DFT results

PBEsol ΔSCF on r2SCAN+rVV10 geometries run on pristine RuAl (110) facet, surface Ru atom (bonded to 6 Al and 4 Ru, and to Hf and I of the adsorbate; 0.1 Å above the adsorbate-free surface's top heavy atom; one of 2 alike) beside intact adsorbed HfI4, coverage 1.00 × 10¹⁴ cm⁻² (remark: its lab check passed, but had no case like this; partly dissociated, with a bond stretched by over 18%) finished: Ru 3d5/2 CLS relative to the substrate component = 0.35 eV